First-principles data

| Crystal | Space group | Case | Functional | Computed energy band gap [eV] | measured |
|---|---|---|---|---|---|
| B3 ZnO | - | (001) biaxial strain, ε_∥ = +1.5%, ε_⊥ = 0 | DFT-PBEsol | 0.51 | unstrained ZnO (zinc blende, F-43m): band gap 3.27 eV |
| rock-salt BaS | Fm-3m | -0.75% biaxial strain in the (111) plane | PBE0 | 3.87 | unstrained BaS (rock salt, Fm-3m): band gap 3.8 eV |
| cubic perovskite KMgCl3 | - | - | GW (G0W0 from PBE) | 7.59 | - |
| antifluorite Na2S | #225 | +1% biaxial strain parallel to (001) | HSE06@PBE | 3.42 | - |
| ordered Sc0.5Al0.5N | #160 | - | DFT-PBEsol | 2.95 | - |
| ordered AlP0.5Sb0.5 | #115 | - | PBE0 | 1.87 | - |
| GeSi3 | Fmm2 | -1% uniaxial strain along [100] | DFT-HSE06 | 0.67 | - |
| Cd4Te3S | P-43m | - | DFT-PBEsol | 0.52 | - |
| MgZnSe2 | R-3m | - | DFT-PBEsol | 0.29 | - |
| Cd4Te3Se | P-43m | - | DFT-PBEsol | 0.50 | - |
| GeC | #166 | (0001) biaxial strain, ε_∥ = +2.4%, ε_⊥ = 0 | HSE06@PBE | 1.38 | - |
| α-B6O | - | - | DFT-PBEsol | 1.82 | - |